At the PET-MAD-S 1.6 (machine-learned potential) level, TiZrBa2O6 (P4/mmm, No. 123) shows a mean atomic volume of 14 Å³/atom.